DFT results

(151) HoGeSi surface [Cmcm]; r²SCAN; vacuum work function: 3.5 eV
Mg3HgSe4 [P-43m]; DD-RSH-CAM with spin-orbit coupling; computed E_g^dir − E_g (DD-RSH-CAM): 0.00 eV
beta-NaFeO2-type MgSnN2, P in an interstitial position (P_{i}); r²SCAN; interstitial phosphorus binding energy: -4.07 eV; volume change on inserting one P atom: 24.9 Å³; net cell magnetic moment change ΔM for one added P atom: 1 μB
Gd2Ru2O7 [Fd-3m]; a search for hops corrected in HSE06 (with a learned potential, which alone relaxed some or all structures); HSE06 migration energy for three-dimensional vacancy-mediated O diffusion: 0.71 eV
Co6Ge2Si [Amm2]; r²SCAN; minimum site-exchange energy of two unlike atoms: 0.26 eV
(110) ZrSb surface [P213]; r²SCAN; surface energy σ: 1.2 J/m²
Pt3In2 [P63/mmc]; r²SCAN; formation energy per atom: -0.6 eV atom⁻¹
Ba3IrO5 [Immm]; r²SCAN; rigidity modulus: 41 GPa; tensile modulus: 110 GPa
rock-salt YBi [Fm-3m]; r2SCAN+rVV10, at 300 K with vibrations; phonon-corrected volume V at 300 K from the r2SCAN meta-GGA: 31.47 Å³/atom
(110) ZrAuGa2 surface [P4/mmm]; r²SCAN; vacuum work function: 4.0 eV
Nd4N2S3 [C2/m]; the study of doping limits (r2SCAN, against HSE06's band edges); n-type doping limit below the CBM: -0.92 eV; p-type doping limit above the VBM: 0.76 eV; lower of the n-type and p-type doping limits: -0.92 eV
MgZnSe2 [Pmn21]; an optimally tuned hybrid (PBE-based); tuned fraction of short-range exact exchange: 41.6 %; position variance ⟨r²⟩ − ⟨r⟩² of the tuning Wannier function: 2.24 Å²